Calculated properties

- LiAsCr4O8 in Imm2: DFT-PBE magnetic moment 0.00 μB per atom
- SnVSe4, two-dimensional crystal, uniaxial strain of -1% in the sheet plane, transverse to the shortest primitive vector: DFT-PBE (remark: doubtful) magnetic moment 0.13 μB per atom
- NaNi3O2F6 in P21/c: DFT-r2SCAN magnetic moment 0.58 μB per atom
- CoRh in No. 156: rSCAN magnetic moment 1.23 μB per atom